{"compound": "Al2CuNi3", "space_group": "P3m1", "method": "PBEsol", "c33 [GPa]": 335.4, "c44 [GPa]": 63.66, "Poisson's ratio ν_H in the Hill approximation": 0.333, "longitudinal sound velocity v_l (polycrystalline) [km/s]": 5.961, "polycrystalline shear wave velocity [km/s]": 2.980, "elastic Debye temperature θ_D [K]": 437.7}
{"compound": "CdUO4", "space_group": "R-3m", "system": "+4.5% (0001) biaxial strain", "method": "r²SCAN", "static dielectric constant": 24.3}
{"compound": "MnMg7O8", "space_group": "P4/mmm", "system": "+0.5% axial strain in the [110] direction", "method": "PBEsol", "R at 589 nm [%]": 9.594, "n at 589 nm": 1.897, "optical extinction coefficient at a wavelength of 589 nm": 0.002, "n at 193 nm": 2.004, "optical extinction coefficient at a wavelength of 193 nm": 0.493}
{"compound": "AuCdF5", "space_group": "P-1", "system": "-0.75% (001) biaxial strain", "method": "HSE06", "theoretical minimum direct band gap [eV]": 4.561}
{"compound": "C15 Co2Sc", "system": "nonmagnetic calculation", "method": "LDA", "remark": "doubtful: it includes the strain energy of another functional's geometry", "energy relative to the ferromagnetically initialized state [meV per Co atom]": -16.07}
{"compound": "Pb4CdS4Se", "space_group": "R3m", "system": "+2.25% axial strain in the [11-20] direction", "method": "HSE06", "theoretical band-gap energy [eV]": 1.02}
{"compound": "Ni6CoSb", "space_group": "P4/mmm", "method": "GAM", "remark": "doubtful: it includes the strain energy of another functional's geometry", "formation enthalpy [eV per atom]": -0.13}
{"compound": "Al3FeSc4", "space_group": "P4/mmm", "method": "LDA", "remark": "doubtful: it includes the strain energy of another functional's geometry", "formation enthalpy [eV per atom]": -0.44}